Computed values

diamond cubic Si (space group Fd-3m), Pt at an interstitial site, charge +1, spin 1/2, about C2h symmetry, nucleus: Si with 4 Si at 2.35 to 2.37 Å, 3.75 Å from the atom with the most spin, mean of 4 alike / PBEsol on HSE06 geometries (remark: probably depends on the cell's size) / net unpaired spin inside the atomic Voronoi polyhedron: 0.010 electrons
4H-SiC, defect pair of a Mg-for-Si substitution and H at an interstitial site, 4H polytype, charge +1, spin 1, on the quasi-cubic site of Si, about Cs symmetry, nucleus: Si with 4 C at 1.87 to 1.89 Å, 1.87 Å from the atom with the most spin, mean of 2 alike / PBEsol on HSE06 geometries / net unpaired spin inside the atomic Voronoi polyhedron: 0.011 electrons
beta-Si3N4, Au at an interstitial site, charge -2, spin 1/2, about Cs symmetry, nucleus: Si with 5 N at 1.73 to 2.05 Å, 3.58 Å from the atom with the most spin / r2SCAN on HSE06 geometries (remark: this charge is never the stable one) / net unpaired spin inside the atomic Voronoi polyhedron: 0.014 electrons
monoclinic HfO2 (space group P21/c), La on Hf's site next to a vacancy of O, charge 0, spin 1/2, on the O site with 3 Hf at a mean 2.08 Å, about C1 symmetry, nucleus: Hf with 6 O at 2.06 to 2.17 Å, with the most spin / HSE06 hybrid DFT / net unpaired spin inside the atomic Voronoi polyhedron: 0.236 electrons / atomic s spin population ρs (PAW sphere): 0.005 electrons / local p-channel spin population (PAW-sphere projection): 0.008 electrons / integrated d spin density inside the atomic PAW sphere: 0.088 electrons
alpha-quartz SiO2 (space group P3221), As on Si's site next to interstitial F, charge +1, spin 1/2, about C1 symmetry, nucleus: F with 1 O at 1.93 Å, part of the defect and with the most spin / r2SCAN on HSE06 geometries / net unpaired spin inside the atomic Voronoi polyhedron: 0.501 electrons
monoclinic ZrO2 (space group P21/c), interstitial F next to interstitial H, charge -1, spin 1/2, about C1 symmetry, nucleus: Zr with 7 O at 2.06 to 2.28 Å, 3.34 Å from the atom with the most spin / DD-PBE0 on HSE06 geometries (remark: this charge is never the stable one) / net unpaired spin inside the atomic Voronoi polyhedron: 0.036 electrons